First-principles data

| Crystal | Case | Functional | Remark | Result |
|---|---|---|---|---|
| H-terminated Ge(100)-(2×1) (one H per dimer atom) | etch step F2(g) → 2 F (together on a further Ge), with the surface's Ge-Ge parted (the first reaction of F2 near the Ge-Ge dimer bond of (*Ge)2(*GeH)GeF), simulation cell of 1.28 nm² | r2SCAN+rVV10 | this method missed its lab check on barriers; another bond may react more easily; no saddle was found | activation barrier (from the start of the path) 0.00 eV |
| I-terminated Si(100)-(2×1) (one I per dimer atom) | etch step (*Si)2(*SiI)SiI + H2O(g) + H2O(g) → (*Si)2(*SiI)Si(OH) + HI(g) + H2O(g) (H2O replacing I, with a second H2O as the proton's relay), simulation cell of 1.18 nm² | HSE06-D3(BJ)//r2SCAN+rVV10 | r2SCAN+rVV10 missed its lab check on barriers; a higher saddle may lie on the way; includes the strain of a crowded layer | activation barrier (from the adsorbed state) 1.18 eV; transition-state energy (relative to the separated reactants) 0.60 eV |